Calculated properties

At the HSE06 on r2SCAN+rVV10 geometries level, a free-standing (001) slab of polar orthorhombic (Pca21) Hf$_{0.5}$Zr$_{0.5}$O$_{2}$ with 4 cation layers (P ∥ c, alt. Hf/Zr planes, 1×2 cell, 1 O²⁻ per 53 Å² relocated from (−) face to (+) face) (remark: not checked against measurements; it may have no barrier to the lower form; rough, as the bare film leaves this phase; only metastable) shows an energy change from the bare film (per pair of charges put on the faces, negative if favorable) of 2.855 eV.